{"formula": "an extra Cl atom in amorphous WN", "case": "mean over cells", "xc": "DFT-r2SCAN", "remark": "not checked against measurements; a most stable site has a host atom moved to another place, and a lower one may have been missed; the glass itself settled at a site, which makes this unsure; leaves out a cell with no converged saddle; a learned potential made the glass", "zero-point correction to the activation energy of diffusion [eV]": 0.00}
{"formula": "pristine TiN(100)", "case": "reaction RuO4 → RuO4* (between the inhibitors) at a full inhibitor layer of benzotriazole (bound by benzotriazole → C6H4N3* + ½ H2; 5.0 per nm²), at a gas pressure of 10 Pa, in a 1.78 nm² simulation cell", "xc": "transition-state theory on r2SCAN+rVV10", "remark": "not checked against measurements; from a constrained structure, not a true saddle; the adsorbed precursor is ionized, so this holds only at about one per cell; the top may be a constrained point on the way into the layer; with estimated vibrations", "log10 of the first-order pre-exponential factor for reaction of the adsorbed species in s⁻¹ at 250 °C": 12.1, "lg(k/s⁻¹) for the reaction starting from the adsorbed state, 250 °C": -15.4}